{"formula": "tetragonal Au2 Ge1 Sn1 Sr1", "sg": "P4/nmm, no. 129", "xc": "r²SCAN", "states at the Fermi level per eV per atom of its element (Sr 4d)": 0.30, "states at the Fermi level per eV per atom of its element (Au 5d)": 0.11, "states at the Fermi level per eV per atom of its element (Sn 5s)": 0.095, "states at the Fermi level per eV per atom of its element (Sn 5p)": 0.37, "states at the Fermi level per eV per atom of its element (Ge 4s)": 0.043, "states at the Fermi level per eV per atom of its element (Ge 4p)": 0.51}
{"formula": "monoclinic F5 Hg2 Tc1", "sg": "C2/m, no. 12", "xc": "r²SCAN+rVV10", "states at the Fermi level per eV per atom of its element (Hg 5d)": 0.010, "states at the Fermi level per eV per atom of its element (Tc 4d)": 0.25, "states at the Fermi level per eV per atom of its element (F 2p)": 0.017}
{"formula": "monoclinic Au1 Co1 Hf4 P2", "sg": "Pm, no. 6", "xc": "r²SCAN", "states at the Fermi level per eV per atom of its element (Hf 5d)": 0.50, "states at the Fermi level per eV per atom of its element (Co 3d)": 0.48, "states at the Fermi level per eV per atom of its element (Au 5d)": 0.072, "states at the Fermi level per eV per atom of its element (P 3p)": 0.070}
{"formula": "cubic Ag3 Cs4 Cu1 F12", "sg": "Im3̄m, no. 229", "xc": "r²SCAN+U", "states at the Fermi level per eV per atom of its element (Ag 4d)": 0.48, "states at the Fermi level per eV per atom of its element (Cu 3d)": 0.037, "states at the Fermi level per eV per atom of its element (F 2p)": 0.081}
{"formula": "hexagonal Al3 Ir1 Ni2 Ti3", "sg": "P6̄2m, no. 189", "xc": "r²SCAN", "states at the Fermi level per eV per atom of its element (Ti 3d)": 0.55, "states at the Fermi level per eV per atom of its element (Ni 3d)": 0.46, "states at the Fermi level per eV per atom of its element (Ir 5d)": 0.22, "states at the Fermi level per eV per atom of its element (Al 3p)": 0.16}
{"formula": "rhombohedral Mg1 Rh4 Sc2 Zr1", "sg": "R3̄m, no. 166", "xc": "r²SCAN", "states at the Fermi level per eV per atom of its element (Sc 3d)": 0.22, "states at the Fermi level per eV per atom of its element (Zr 4d)": 0.32, "states at the Fermi level per eV per atom of its element (Rh 4d)": 0.19}
{"formula": "tetragonal Au4 La5 Sc4", "sg": "I4/m, no. 87", "xc": "r²SCAN", "states at the Fermi level per eV per atom of its element (La 5d)": 0.99, "states at the Fermi level per eV per atom of its element (La 4f)": 0.095, "states at the Fermi level per eV per atom of its element (Sc 3d)": 0.89, "states at the Fermi level per eV per atom of its element (Au 5d)": 0.049}
{"formula": "Y2Rh3PdIn2", "sg": "P3m1", "xc": "r²SCAN", "states at the Fermi level per eV per atom of its element (Y 4d)": 0.57, "states at the Fermi level per eV per atom of its element (Rh 4d)": 0.48, "states at the Fermi level per eV per atom of its element (Pd 4d)": 0.14, "states at the Fermi level per eV per atom of its element (In 5s)": 0.053, "states at the Fermi level per eV per atom of its element (In 5p)": 0.43}
{"formula": "tetragonal dimolybdenum nitride", "xc": "r²SCAN", "states at the Fermi level per eV per atom of its element (Mo 4d)": 0.89, "states at the Fermi level per eV per atom of its element (N 2p)": 0.16}
{"formula": "La3ScSb4", "sg": "P2/c", "xc": "r²SCAN+rVV10", "states at the Fermi level per eV per atom of its element (La 5d)": 0.10, "states at the Fermi level per eV per atom of its element (La 4f)": 0.022, "states at the Fermi level per eV per atom of its element (Sc 3d)": 0.073, "states at the Fermi level per eV per atom of its element (Sb 5s)": 0.00, "states at the Fermi level per eV per atom of its element (Sb 5p)": 0.070}
{"formula": "Y3Au4In7", "sg": "C2/m", "xc": "r²SCAN", "states at the Fermi level per eV per atom of its element (Y 4d)": 0.61, "states at the Fermi level per eV per atom of its element (Au 5d)": 0.066, "states at the Fermi level per eV per atom of its element (In 5s)": 0.041, "states at the Fermi level per eV per atom of its element (In 5p)": 0.23}
{"formula": "orthorhombic Co1 Ni2 Pt3", "sg": "Cmmm, no. 65", "xc": "r²SCAN", "states at the Fermi level per eV per atom of its element (Co 3d)": 0.93, "states at the Fermi level per eV per atom of its element (Ni 3d)": 1.37, "states at the Fermi level per eV per atom of its element (Pt 5d)": 0.48}
{"formula": "rhombohedral Cr3 Mn1 Te8", "sg": "R3̄m, no. 166", "xc": "r²SCAN+rVV10", "states at the Fermi level per eV per atom of its element (Mn 3d)": 0.15, "states at the Fermi level per eV per atom of its element (Cr 3d)": 0.25, "states at the Fermi level per eV per atom of its element (Te 5s)": 0.008, "states at the Fermi level per eV per atom of its element (Te 5p)": 0.40}
{"formula": "BaLaAu2Sn2", "sg": "P-3m1", "xc": "r²SCAN", "states at the Fermi level per eV per atom of its element (Ba 5d)": 0.37, "states at the Fermi level per eV per atom of its element (La 5d)": 0.48, "states at the Fermi level per eV per atom of its element (La 4f)": 0.080, "states at the Fermi level per eV per atom of its element (Au 5d)": 0.11, "states at the Fermi level per eV per atom of its element (Sn 5s)": 0.009, "states at the Fermi level per eV per atom of its element (Sn 5p)": 0.67}
{"formula": "rhombohedral Au2 Ge1 Sb1", "sg": "R3̄m, no. 166", "xc": "r²SCAN", "states at the Fermi level per eV per atom of its element (Au 5d)": 0.11, "states at the Fermi level per eV per atom of its element (Ge 4s)": 0.052, "states at the Fermi level per eV per atom of its element (Ge 4p)": 0.55, "states at the Fermi level per eV per atom of its element (Sb 5s)": 0.033, "states at the Fermi level per eV per atom of its element (Sb 5p)": 0.58}
{"formula": "tetragonal Co2 Hf2 Ir1", "sg": "P4/mbm, no. 127", "xc": "r²SCAN", "states at the Fermi level per eV per atom of its element (Hf 5d)": 0.73, "states at the Fermi level per eV per atom of its element (Co 3d)": 0.56, "states at the Fermi level per eV per atom of its element (Ir 5d)": 0.38}
{"formula": "orthorhombic Hf2 Pd3 Pt3", "sg": "Pmmm, no. 47", "xc": "r²SCAN", "states at the Fermi level per eV per atom of its element (Hf 5d)": 0.089, "states at the Fermi level per eV per atom of its element (Pd 4d)": 0.031, "states at the Fermi level per eV per atom of its element (Pt 5d)": 0.022}
{"formula": "Sc3FeC3", "sg": "Cmcm", "xc": "r²SCAN", "states at the Fermi level per eV per atom of its element (Sc 3d)": 0.46, "states at the Fermi level per eV per atom of its element (Fe 3d)": 0.47, "states at the Fermi level per eV per atom of its element (C 2p)": 0.19}
{"formula": "hexagonal Ba3 Fe1 O9 Ru2", "sg": "P6₃mc, no. 186", "xc": "r²SCAN+U", "states at the Fermi level per eV per atom of its element (Ba 5d)": 0.021, "states at the Fermi level per eV per atom of its element (Fe 3d)": 0.18, "states at the Fermi level per eV per atom of its element (Ru 4d)": 0.77, "states at the Fermi level per eV per atom of its element (O 2p)": 0.074}
{"formula": "tetragonal Cu3 La2 Ni1 Sb4", "sg": "P4̄m2, no. 115", "xc": "r²SCAN", "states at the Fermi level per eV per atom of its element (La 5d)": 0.20, "states at the Fermi level per eV per atom of its element (La 4f)": 0.10, "states at the Fermi level per eV per atom of its element (Ni 3d)": 0.30, "states at the Fermi level per eV per atom of its element (Cu 3d)": 0.063, "states at the Fermi level per eV per atom of its element (Sb 5s)": 0.028, "states at the Fermi level per eV per atom of its element (Sb 5p)": 0.24}
{"formula": "orthorhombic B6 Cr2 Mg1", "sg": "Immm, no. 71", "xc": "r²SCAN", "states at the Fermi level per eV per atom of its element (Cr 3d)": 1.12, "states at the Fermi level per eV per atom of its element (B 2p)": 0.15}
{"formula": "alpha-IrSn₄", "xc": "r²SCAN", "states at the Fermi level per eV per atom of its element (Ir 5d)": 0.19, "states at the Fermi level per eV per atom of its element (Sn 5s)": 0.061, "states at the Fermi level per eV per atom of its element (Sn 5p)": 0.19}
{"formula": "orthorhombic Ag6 Mg5 Mn1", "sg": "Immm, no. 71", "xc": "r²SCAN", "states at the Fermi level per eV per atom of its element (Mn 3d)": 0.46, "states at the Fermi level per eV per atom of its element (Ag 4d)": 0.027}
{"formula": "CaLa2Pd4Ga3", "sg": "P-4m2", "xc": "r²SCAN", "states at the Fermi level per eV per atom of its element (Ca 3d)": 0.43, "states at the Fermi level per eV per atom of its element (La 5d)": 0.90, "states at the Fermi level per eV per atom of its element (La 4f)": 0.097, "states at the Fermi level per eV per atom of its element (Pd 4d)": 0.26, "states at the Fermi level per eV per atom of its element (Ga 4s)": 0.052, "states at the Fermi level per eV per atom of its element (Ga 4p)": 0.72}